Simulation summary

With DFT (PBEsol), we obtain for c-BN (+0.5% isotropic strain within the (001) plane) a longitudinal wave velocity of the polycrystalline aggregate of 15.94 km/s, a v_t (polycrystal) of 10.48 km/s and an elastic Debye temperature θ_D of 1890 K. In experiments on unstrained BN (zinc blende, F-43m), the transverse speed of sound is 11200 m/s, or 11.2 km/s (orientational average, inelastic X-ray scattering). In experiments on unstrained BN (zincblende, F-43m), the longitudinal speed of sound is 16420 m/s (orientational average, from measured elastic moduli) and the Debye temperature is 1700 K (derived from infrared spectrum, infrared spectroscopy).
With r2SCAN meta-GGA, we obtain for 2H-GeSi (-1.6% isotropic strain within the (0001) plane) an atomic volume of 20.7 A^3/atom.